DFT results

Task: estimate the r2SCAN+rVV10 result for RbAuI$_3$ (C2/m).
Answer: elastic constant (C44) 6.6 GPa, elastic constant (C55) 9.2 GPa, elastic constant (C66) 5.0 GPa, elastic constant (C15) 2.7 GPa, elastic constant (C25) -6.2 GPa and elastic constant (C35) -0.2 GPa

Task: estimate the DFT (r2SCAN) result for NaLa(SO$_4$)$_2$ (P$\bar{1}$).
Answer: elastic constant (C44) 26.9 GPa, elastic constant (C55) 27.3 GPa, elastic constant (C66) 27.5 GPa, elastic constant (C14) -2.3 GPa, elastic constant (C15) 5.3 GPa and elastic constant (C16) -0.8 GPa

Task: estimate the DFT (r2SCAN) result for Ca$_2$Pt$_2$O$_7$ (Fd$\bar{3}$m).
Answer: elastic constant (C11) 251 GPa, elastic constant (C12) 118 GPa and elastic constant (C44) 77.6 GPa

Task: estimate the DFT (r2SCAN) result for Sc$_2$Zr$_8$O$_{19}$ (P$\bar{4}$m2).
Answer: elastic constant (C11) 366 GPa, elastic constant (C12) 226 GPa, elastic constant (C13) 87.3 GPa, elastic constant (C33) 348 GPa, elastic constant (C44) 43.2 GPa and elastic constant (C66) 182 GPa

Q: What does DFT (r2SCAN) give for Ti$_4$AlGeC$_2$ (P$\bar{6}$m2)?
A: The elastic constant (C11) is 319 GPa, the elastic constant (C12) is 74.9 GPa, the elastic constant (C13) is 78.1 GPa, the elastic constant (C33) is 305 GPa and the elastic constant (C44) is 124 GPa.

Task: estimate the DFT (r2SCAN) result for VMnCo$_4$Si$_2$ (R$\bar{3}$m).
Answer: elastic constant (C11) 417 GPa, elastic constant (C12) 149 GPa, elastic constant (C13) 126 GPa, elastic constant (C33) 450 GPa, elastic constant (C44) 103 GPa and elastic constant (C14) -33.0 GPa

Task: estimate the DFT (r2SCAN) result for VZn$_2$Ga (P4/mmm).
Answer: elastic constant (C11) 203 GPa, elastic constant (C12) 74.7 GPa, elastic constant (C13) 61.2 GPa, elastic constant (C33) 203 GPa, elastic constant (C44) 91.0 GPa and elastic constant (C66) 94.6 GPa

Task: estimate the DFT (r2SCAN) result for ThTa$_2$O$_7$ (C2/m).
Answer: elastic constant (C11) 218 GPa, elastic constant (C12) 111 GPa, elastic constant (C13) 170 GPa, elastic constant (C22) 465 GPa, elastic constant (C23) 99.9 GPa and elastic constant (C33) 297 GPa

Task: estimate the r2SCAN+U result for CrWMoO$_6$ (P$\bar{3}$1c).
Answer: elastic constant (C11) 365 GPa, elastic constant (C12) 152 GPa, elastic constant (C13) 143 GPa, elastic constant (C33) 225 GPa, elastic constant (C44) 123 GPa and elastic constant (C15) 17.4 GPa

Q: What does r2SCAN+rVV10 give for chalconatronite (Na$_2$Cu(CO$_3$)$_2$·3H$_2$O)?
A: The elastic constant (C11) is 63.3 GPa, the elastic constant (C12) is 26.1 GPa, the elastic constant (C13) is 24.6 GPa, the elastic constant (C22) is 64.4 GPa, the elastic constant (C23) is 32.6 GPa and the elastic constant (C33) is 63.3 GPa.

Q: What does DFT (r2SCAN) give for Ba$_8$IrPdPt$_2$ (Cmmm)?
A: The elastic constant (C11) is 42.4 GPa, the elastic constant (C12) is 11.5 GPa, the elastic constant (C13) is 19.1 GPa, the elastic constant (C22) is 43.4 GPa, the elastic constant (C23) is 18.1 GPa and the elastic constant (C33) is 41.1 GPa.

Q: What does DFT (r2SCAN) give for ScZrZn$_2$ (P4/mmm)?
A: The elastic constant (C11) is 131 GPa, the elastic constant (C12) is 70.0 GPa, the elastic constant (C13) is 84.1 GPa, the elastic constant (C33) is 128 GPa, the elastic constant (C44) is 79.5 GPa and the elastic constant (C66) is 72.6 GPa.